beta-Si3N4, Mn replacing Si (Mn_Si), charge state -2, 5 unpaired electrons, free-carrier scattering neglected, defect concentration 1 × 10²⁰ cm⁻³, directionally averaged by r²SCAN + T-matrix and Boltzmann transport (remark: this method missed its lab check on dopants that give free carriers; leaves out scattering by the defect's spin or reorientation; may not be converged in the phonon mesh; this method makes the pure crystal's conductivity far too high) => lattice thermal conductivity at 300 K with defect scattering from the mass difference only 153 W/(m·K)
LuSi (Cmcm), r2SCAN-optimized geometry with lattice parameters c < a < b by LAK => ρλ along the a axis at constant λ 45.6 ×10⁻¹⁶ Ω m², resistivity–mean free path product for transport along b, constant-λ approximation 31.4 ×10⁻¹⁶ Ω m², (ρ₀λ)_c, constant mean free path 7.48 ×10⁻¹⁶ Ω m², resistivity times electron mean free path (same λ for all states, from the directional mean of the conductivity) 16.0 ×10⁻¹⁶ Ω m²
MoC (P-6m2) by r2SCAN => formation enthalpy -0.20 eV atom⁻¹; vs measured: formation enthalpy = -8.4 kJ/mol, or -0.0435 eV/atom (simple hexagonal, 298 K)
monoclinic HfO2, P replacing Hf (P_Hf), μ_tot(q = +1) = 0 μB, μ_tot(q = 0) = 1 μB, q = +1 in a metastable atomic configuration by HISS (remark: one charge is never the lowest (negative U); the host also self-traps holes; such values missed their lab check) => vertical emission energy for radiative hole capture at charge state 0 0.65 eV
the (10-11)[1-210] symmetric tilt grain boundary in hcp Hf by PBEsol + Landauer transport (remark: the same calculation in r2SCAN missed its lab check) => ASR (area-specific resistance) 1.84 fΩ m², average reflection probability R 49.7 %, Landauer conductance per unit area 0.2697 ×10¹⁵ S/m²
surface-bound SiHI2 on (10-11)-oriented hexagonal MoSi2 with silicon termination by RPBE//rev-vdW-DF2 (remark: the same calculation in rev-vdW-DF2 missed its lab check; the surface itself rearranges; an adsorbate has partly split; some starts fell apart, so it may be short-lived) => E_f [HI(g)/SiH4(g)/H2(g) reference] -1.40 eV
the second transition state in the aqueous cleavage of the Si-Cl bond of SiH(SiH3)2-Cl (a cluster model of silicon after a halogen's etch) by water (helped by HF), 3 further explicit waters, etchant at 1 mol/L, associative path; at this point: Si-Cl breaks and 3 H transfers by ωB97M-V/SMD//B3LYP-D4 => Wiberg bond index (WBI) for the Si-Cl bond to the departing group 0.23, intrinsic atomic orbital partial charge on the central silicon atom 0.57 e, IAO atomic charge on the departing Cl atom -0.68 e
CoSi2 (Fm-3m), suspended (110)-oriented film, 0.38 nm in thickness,, 2 ML thick by RPBE on rescaled r²SCAN geometries (remark: not checked against measurements) => energy per atom relative to the bulk crystal at 0 K 0.602 eV atom⁻¹, energy relative to bulk, normalised to the nominal surface area (T = 0 K) 1.41 J/m²
bare Ru(0001) surface, reaction Ru(EtCp)(dmpd) → C14H19Ru* + H* (by C-H scission; Ru(EtCp)(dmpd) = (2,4-dimethylpentadienyl)(ethylcyclopentadienyl)ruthenium) at a full inhibitor layer of butanal (bound by butanal → C4H7O* + ½ H2; 3.8 per nm²), at a gas pressure of 10 Pa, in a 1.57 nm² simulation cell by transition-state theory on r²SCAN+rVV10 (remark: not checked against measurements; assumes that the H is carried off; with estimated vibrations) => log10 of the net turnover frequency in s⁻¹ at 150 °C, neglecting competing reactions -6.8, log10 of the net turnover frequency in s⁻¹ at 250 °C, neglecting competing reactions -5.7, log10 of the net turnover frequency in s⁻¹ at 350 °C, neglecting competing reactions -4.9
freestanding ZrO2 membrane with (100) faces and 6 cation layers, derived from the polar oIII polymorph (Pca2_1), polar axis along c, 2 NH3 adsorbed on each surface per 26 Å² cell by HSE06 on r²SCAN+rVV10 geometries (remark: not checked against measurements) => γ_surf (mean of both faces, relative to the crystal and free NH3 at 0 K) 0.56 J/m², energy above the monoclinic bulk (space group P21/c), with NH3 referenced to the free molecule at 0 K 212.8 meV per cation, bulk energy of the parent phase with respect to monoclinic P21/c bulk 62.7 meV per cation, ΔE_ads per NH3 vs. the bare slab (exothermic if negative) -0.653 eV
gas-phase reaction Bi(NMe2)3 → BiH(NMe2)2 + MeN=CH2 by CCSD(T)//PBE0-D3(BJ) (remark: not checked against measurements) => single-step barrier height in enthalpy at 298 K 202.5 kJ mol⁻¹
gaseous Pt(PMe3), name: (trimethylphosphine)platinum by ωB97X-D3(BJ) => zero-point vibrational energy (ZPVE) 3.148 eV
SbF2⁺ + H + 2e⁻ channel in electron ionization of gaseous SbHF2 by r²SCAN-D4//ωB97X-D3(BJ) (remark: not checked against measurements) => thermodynamic threshold (T = 0 K) 11.33 eV
a free-standing (010) film of 5 cation layers cut from antipolar orthorhombic (Pbca) Hf0.5Zr0.5O2, indexed on a 10.0 × 5.2 × 5.1 Å cell, Hf and Zr in alternate planes, bare by r²SCAN+rVV10 (remark: not checked against measurements) => mean d(M–O_2c) on the lower-E_vac face 1.98 Å, ⟨q_Bader⟩ of O bound to 2 cations at the lower-E_vac surface -1.23 e, mean d(M–O_3c) on the lower-E_vac face 2.14 Å, ⟨q_Bader⟩ of O bound to 3 cations at the lower-E_vac surface -1.34 e
C15 Al2Sc (Fd-3m) by r²SCAN + SOC (remark: not checked against measurements) => spin-summed Fermi surface area 22.1 Å⁻², vF (Fermi-surface average) 4.92 ×10⁵ m/s, DOS at EF 0.560 states/(eV atom)
α-cristobalite SiO2(101) with 4.9 single silanols per nm², etch step (*O)SiF3 + CHF3(g) → *OCHF2 + SiF4(g) (CHF3 breaking the last Si-O back bond; once the site has reacted with 2 HF), 1.63 nm² cell by r²SCAN+rVV10 (remark: charges from the smooth valence density) => net atomic charge of the reacting Si in the TS from Bader analysis 3.32 e, net atomic charge of the reacting O in the TS from Bader analysis -1.56 e, net atomic charge of the reacting C in the TS from Bader analysis 1.59 e, net atomic charge of the reacting F in the TS from Bader analysis -0.84 e